formula & system & method & remark & result \\
\hline
Si4O5N2 on Si(001) & Si dangling bond (backed by three Si, a model of the Pb1 centre) with added SH (charge 0; 0.4 Å into the Si from the interface; nearest its centre are S at 0.8 Å, H at 1.2 Å and Si at 1.5 Å) in a stack & PBEsol on HSE06 geometries & atoms' shifts narrowly missed their lab check; one small model of the interface & defect-induced O 1s core-level binding-energy shift without final-state effects, for an individual atom 3.2 Å from the defect centre -0.02 eV; defect-induced Si 2p core-level binding-energy shift without final-state effects, for an individual atom 3.3 Å from the defect centre 0.11 eV; defect-induced O 1s core-level binding energy shift (initial-state approximation, mean of 2 atoms at 3.4 Å from the defect centre) -0.05 eV; defect-induced Si 2p core-level binding-energy shift without final-state effects, for an individual atom 3.4 Å from the defect centre 0.05 eV; defect-induced O 1s core-level binding-energy shift without final-state effects, for an individual atom 3.5 Å from the defect centre 0.13 eV; defect-induced O 1s core-level binding-energy shift without final-state effects, for an individual atom 3.7 Å from the defect centre -0.01 eV \\
amorphous HfO2 between W(110) electrodes with 6.2 more O per nm² & interstitial O (1.3 Å outside the electrode's outer plane; nearest its centre are O at 0.0 Å, W at 2.0 Å and W at 2.1 Å) in a stack & PBEsol on r²SCAN geometries & atoms' shifts narrowly missed their lab check; one small model of the interface; the stack has a lower, rebuilt form; includes a wider rearrangement of the stack & defect-induced O 1s core-level binding-energy shift without final-state effects, for an individual atom 2.9 Å from the defect centre 0.01 eV; defect-induced O 1s BE shift without final-state effects (one atom 3.0 Å from the defect center, lower signed value of the 2 site types there) -0.12 eV; initial-state O 1s core-level shift (CLS) in binding energy due to the defect for a single atom at 3.0 Å from its centre (higher in value of 2 inequivalent sites there) 0.00 eV; defect-induced O 1s core-level binding-energy shift without final-state effects, for an individual atom 3.1 Å from the defect centre -0.42 eV; defect-induced W 4f core-level binding-energy shift without final-state effects, for an individual atom 3.2 Å from the defect centre -0.24 eV; defect-induced O 1s core-level binding-energy shift without final-state effects, for an individual atom 3.5 Å from the defect centre 0.11 eV \\
amorphous Al2O3 on amorphous InGaZnO4 & Cu on Ga's site with added H (charge 0; spin moment 1 μB; 1.5 Å into the amorphous InGaZnO4 from the interface; nearest its centre are Zn at 1.4 Å, O at 1.5 Å and O at 2.0 Å) in a stack & PBEsol on HSE06 geometries & atoms' shifts narrowly missed their lab check; one small model of the interface; includes a wider rearrangement of the stack & defect-induced O 1s core-level binding-energy shift without final-state effects, for an individual atom 4.0 Å from the defect centre 0.22 eV; defect-induced O 1s core-level binding-energy shift without final-state effects, for an individual atom 4.3 Å from the defect centre -0.11 eV; defect-induced O 1s core-level binding-energy shift without final-state effects, for an individual atom 4.6 Å from the defect centre 0.23 eV; defect-induced Ga 2p core-level binding-energy shift without final-state effects, for an individual atom 4.8 Å from the defect centre 0.42 eV \\
a-SiO2/a-InGaZnO4 stack (model 2) & O vacancy (charge +2; 5.7 Å into the amorphous SiO2 from the interface; nearest its centre are Si at 1.9 Å, O at 1.9 Å and O at 2.0 Å) in a stack & PBEsol on HSE06 geometries & atoms' shifts narrowly missed their lab check; one small model of the interface; atoms move off their sites & initial-state O 1s core-level shift (CLS) in binding energy due to the defect for a single atom at 3.3 Å from its centre (higher in value of 2 inequivalent sites there) 1.73 eV; defect-induced O 1s BE shift without final-state effects (one atom 3.4 Å from the defect center, lower signed value of the 2 site types there) 1.14 eV; initial-state O 1s core-level shift (CLS) in binding energy due to the defect for a single atom at 3.4 Å from its centre (higher in value of 2 inequivalent sites there) 1.66 eV; defect-induced Si 2p core-level binding-energy shift without final-state effects, for an individual atom 3.5 Å from the defect centre 2.13 eV; defect-induced Si 2p core-level binding-energy shift without final-state effects, for an individual atom 4.0 Å from the defect centre 0.86 eV \\
SiO2 on the (001) surface of Si0.5Ge0.5 constrained in plane to the silicon lattice & interstitial H (charge 0; spin moment 1 μB; 0.6 Å into the amorphous SiO2 from the interface; nearest its centre are H at 0.0 Å, Si at 1.5 Å and O at 2.5 Å) in a stack & PBEsol on HSE06 geometries & atoms' shifts narrowly missed their lab check; one small model of the interface; the alloy is an ordered stand-in; includes a wider rearrangement of the stack & defect-induced O 1s core-level binding-energy shift without final-state effects, for an individual atom 3.6 Å from the defect centre 0.02 eV; defect-induced Si 2p core-level binding-energy shift without final-state effects, for an individual atom 3.6 Å from the defect centre 0.07 eV \\
amorphous HfO2/monolayer MoS2 stack & S vacancy (charge 0; 1.5 Å into the monolayer MoS2 from the interface; nearest its centre are Mo at 2.3 Å, Mo at 2.4 Å and Mo at 2.5 Å) in a stack & PBEsol on HSE06+D3(BJ) geometries & atoms' shifts narrowly missed their lab check; one small model of the interface & defect-induced O 1s core-level binding-energy shift without final-state effects, for an individual atom 4.3 Å from the defect centre 0.01 eV \\
HfO2/SiO2 on (001) Si0.75Ge0.25 coherently strained to silicon & Si dangling bond (backed by one Ge, one O and one Si) with Sb in place of the Si (charge 0; 0.3 Å into the Si0.75Ge0.25 from the Si0.75Ge0.25/SiO2 interface at the channel's upper face; nearest its centre are Sb at 0.0 Å, O at 2.0 Å and Si at 2.6 Å) in a stack & PBEsol on HSE06 geometries & atoms' shifts narrowly missed their lab check; one small model of the interface; the alloy is an ordered stand-in & defect-induced O 1s core-level binding-energy shift without final-state effects, for an individual atom 4.0 Å from the defect centre 0.03 eV; defect-induced Si 2p BE shift without final-state effects (one atom 4.0 Å from the defect center, lower signed value of the 2 site types there) -0.02 eV; initial-state Si 2p core-level shift (CLS) in binding energy due to the defect for a single atom at 4.0 Å from its centre (higher in value of 2 inequivalent sites there) 0.05 eV \\
SiO2/4H-SiC(1-100) stack & O vacancy (charge +2; 4.6 Å into the amorphous SiO2 from the interface; nearest its centre are O at 2.5 Å, O at 2.8 Å and Si at 3.2 Å) in a stack & PBEsol on HSE06 geometries & atoms' shifts narrowly missed their lab check; one small model of the interface; atoms move off their sites & defect-induced O 1s core-level binding-energy shift without final-state effects, for an individual atom 2.5 Å from the defect centre 1.33 eV; defect-induced O 1s core-level binding-energy shift without final-state effects, for an individual atom 2.8 Å from the defect centre 0.81 eV; defect-induced Si 2p core-level binding-energy shift without final-state effects, for an individual atom 3.2 Å from the defect centre 1.52 eV; defect-induced O 1s core-level binding-energy shift without final-state effects, for an individual atom 3.2 Å from the defect centre 1.09 eV; defect-induced O 1s BE shift without final-state effects (one atom 3.4 Å from the defect center, lower signed value of the 2 site types there) 0.99 eV; initial-state O 1s core-level shift (CLS) in binding energy due to the defect for a single atom at 3.4 Å from its centre (higher in value of 2 inequivalent sites there) 1.79 eV \\
monoclinic HfO2(010) between Mo(110) electrodes with 5.6 more O per nm² & Al on Hf's site (3.3 Å into the monoclinic HfO2(010) from the electrode's outer plane; nearest its centre are Al at 0.0 Å, O at 1.8 Å and O at 1.8 Å) in a stack & PBEsol on r²SCAN geometries & atoms' shifts narrowly missed their lab check; one small model of the interface; atoms move off their sites & defect-induced O 1s BE shift without final-state effects (one atom 1.8 Å from the defect center, lower signed value of the 2 site types there) -0.20 eV; initial-state O 1s core-level shift (CLS) in binding energy due to the defect for a single atom at 1.8 Å from its centre (higher in value of 2 inequivalent sites there) 0.05 eV; defect-induced O 1s BE shift without final-state effects (one atom 1.9 Å from the defect center, lower signed value of the 2 site types there) -0.15 eV; initial-state O 1s core-level shift (CLS) in binding energy due to the defect for a single atom at 1.9 Å from its centre (higher in value of 2 inequivalent sites there) 0.01 eV; defect-induced O 1s core-level binding-energy shift without final-state effects, for an individual atom 2.1 Å from the defect centre -0.30 eV; defect-induced O 1s core-level binding-energy shift without final-state effects, for an individual atom 2.8 Å from the defect centre -0.23 eV \\
m-HfO2(001)/a-SiO2 heterostructure & O vacancy with added 2 H (charge +4; 0.1 Å into the amorphous SiO2 from the interface; nearest its centre are O at 1.6 Å, H at 1.9 Å and O at 2.1 Å) in a stack & PBEsol on HSE06 geometries & atoms' shifts narrowly missed their lab check; one small model of the interface; the passivant doesn't stay bonded at the defect & defect-induced O 1s core-level binding-energy shift without final-state effects, for an individual atom 1.6 Å from the defect centre 3.19 eV; defect-induced O 1s core-level binding-energy shift without final-state effects, for an individual atom 2.1 Å from the defect centre 2.74 eV; defect-induced Hf 4f core-level binding-energy shift without final-state effects, for an individual atom 2.4 Å from the defect centre 1.25 eV; defect-induced O 1s core-level binding-energy shift without final-state effects, for an individual atom 3.1 Å from the defect centre 0.72 eV; defect-induced Si 2p core-level binding-energy shift without final-state effects, for an individual atom 3.1 Å from the defect centre 2.10 eV; defect-induced Hf 4f core-level binding-energy shift without final-state effects, for an individual atom 3.4 Å from the defect centre 1.09 eV \\
amorphous Hf0.5Zr0.5O2 on amorphous SiO2 & interstitial H (charge -2; spin moment 1 μB; 4.5 Å into the amorphous Hf0.5Zr0.5O2 from the interface; nearest its centre are H at 0.0 Å, Zr at 1.9 Å and Hf at 2.2 Å) in a stack & PBEsol on HSE06 geometries & atoms' shifts narrowly missed their lab check; one small model of the interface; includes a wider rearrangement of the stack & defect-induced O 1s core-level binding-energy shift without final-state effects, for an individual atom 3.0 Å from the defect centre -0.27 eV; defect-induced O 1s core-level binding-energy shift without final-state effects, for an individual atom 3.1 Å from the defect centre -0.10 eV; defect-induced ΔEB(O 1s) (initial state, averaged over 2 atoms 3.3 Å from the defect center, lower of 2 distinct values there) -0.24 eV; initial-state O 1s core-level shift (CLS) in binding energy due to the defect for a single atom at 3.3 Å from its centre (higher in value of 2 inequivalent sites there) 0.11 eV; defect-induced O 1s BE shift without final-state effects (one atom 3.5 Å from the defect center, lower signed value of the 2 site types there) -0.60 eV; initial-state O 1s core-level shift (CLS) in binding energy due to the defect for a single atom at 3.5 Å from its centre (higher in value of 2 inequivalent sites there) -0.33 eV \\
a-Al2O3/a-In3GaZn2O8 stack & O vacancy with added N (charge +4; spin moment 1 μB; 6.9 Å into the amorphous In3GaZn2O8 from the interface; nearest its centre are N at 0.0 Å, O at 1.3 Å and O at 1.4 Å) in a stack & PBEsol on HSE06 geometries & atoms' shifts narrowly missed their lab check; one small model of the interface; includes a wider rearrangement of the stack; an unsure alignment; atoms move off their sites & defect-induced O 1s core-level binding-energy shift without final-state effects, for an individual atom 1.3 Å from the defect centre 2.42 eV; defect-induced O 1s core-level binding-energy shift without final-state effects, for an individual atom 1.4 Å from the defect centre 3.02 eV; defect-induced Zn 2p core-level binding-energy shift without final-state effects, for an individual atom 2.0 Å from the defect centre 0.92 eV; defect-induced In 3d BE shift without final-state effects (one atom 2.9 Å from the defect center, lower signed value of the 2 site types there) 0.70 eV; initial-state In 3d core-level shift (CLS) in binding energy due to the defect for a single atom at 2.9 Å from its centre (higher in value of 2 inequivalent sites there) 1.01 eV; defect-induced O 1s core-level binding-energy shift without final-state effects, for an individual atom 2.9 Å from the defect centre 0.20 eV \\
Al2O3 on (0001)-oriented Al0.25Ga0.75N & O vacancy (charge +2; 3.0 Å into the amorphous Al2O3 from the interface at the Ga face (0001) of Al0.25Ga0.75N; nearest its centre are O at 2.0 Å, Al at 2.1 Å and O at 2.3 Å) in a stack & PBEsol on HSE06 geometries & atoms' shifts narrowly missed their lab check; one small model of the interface; the glass has partly ordered & defect-induced O 1s BE shift without final-state effects (one atom 2.5 Å from the defect center, lower signed value of the 2 site types there) 1.22 eV; initial-state O 1s core-level shift (CLS) in binding energy due to the defect for a single atom at 2.5 Å from its centre (higher in value of 2 inequivalent sites there) 1.40 eV; defect-induced Al 2p core-level binding-energy shift without final-state effects, for an individual atom 2.5 Å from the defect centre 0.92 eV; defect-induced O 1s core-level binding-energy shift without final-state effects, for an individual atom 2.6 Å from the defect centre 1.14 eV; defect-induced O 1s core-level binding-energy shift without final-state effects, for an individual atom 2.7 Å from the defect centre 1.00 eV; defect-induced O 1s BE shift without final-state effects (one atom 2.8 Å from the defect center, lower signed value of the 2 site types there) 0.85 eV \\
SiO2 on (1-100)-oriented GaN & Ga dangling bond (backed by three N) with added H (charge +2; 0.3 Å into the amorphous SiO2 from the interface; nearest its centre are O at 1.7 Å, Ga at 1.8 Å and N at 2.0 Å) in a stack & PBEsol on HSE06 geometries & atoms' shifts narrowly missed their lab check; one small model of the interface; the passivant doesn't stay bonded at the defect; a bond of the stack has broken; the defect has rebonded away from its first site & defect-induced O 1s core-level binding-energy shift without final-state effects, for an individual atom 4.3 Å from the defect centre 1.36 eV; defect-induced O 1s core-level binding-energy shift without final-state effects, for an individual atom 4.4 Å from the defect centre 1.06 eV; defect-induced Ga 2p core-level binding-energy shift without final-state effects, for an individual atom 4.5 Å from the defect centre 0.86 eV; defect-induced Ga 2p core-level binding-energy shift without final-state effects, for an individual atom 4.9 Å from the defect centre 0.90 eV; defect-induced O 1s core-level binding-energy shift without final-state effects, for an individual atom 5.1 Å from the defect centre 0.80 eV; defect-induced Ga 2p core-level binding-energy shift without final-state effects, for an individual atom 5.1 Å from the defect centre 0.98 eV \\
GeO2 on (001) germanium & interstitial H (charge -1; 3.9 Å into the amorphous GeO2 from the interface; nearest its centre are H at 0.0 Å, H at 0.7 Å and O at 2.5 Å) in a stack & PBEsol on HSE06 geometries & atoms' shifts narrowly missed their lab check; one small model of the interface; a bond of the stack has broken & defect-induced O 1s core-level binding-energy shift without final-state effects, for an individual atom 2.5 Å from the defect centre -0.02 eV; defect-induced O 1s core-level binding-energy shift without final-state effects, for an individual atom 2.6 Å from the defect centre -0.14 eV; defect-induced O 1s core-level binding-energy shift without final-state effects, for an individual atom 2.9 Å from the defect centre -0.14 eV; defect-induced O 1s core-level binding-energy shift without final-state effects, for an individual atom 3.0 Å from the defect centre -0.07 eV; defect-induced O 1s core-level binding-energy shift without final-state effects, for an individual atom 3.1 Å from the defect centre -0.30 eV; defect-induced O 1s core-level binding-energy shift without final-state effects, for an individual atom 3.2 Å from the defect centre -0.14 eV \\
HfO2 on (001) silicon & O vacancy (charge 0; 6.6 Å into the amorphous HfO2 from the interface; nearest its centre are Hf at 1.6 Å, Hf at 2.0 Å and Hf at 2.4 Å) in a stack & PBEsol on HSE06 geometries & atoms' shifts narrowly missed their lab check; one small model of the interface & defect-induced O 1s core-level binding energy shift (initial-state approximation, mean of 2 atoms at 3.7 Å from the defect centre) 0.06 eV \\